HSE06 with spin-orbit coupling run on rock salt ScSb finished: HSE06 energy gap without minus with spin-orbit interaction = 0.00 eV, band gap calculated using HSE06 without spin–orbit coupling = 0.00 eV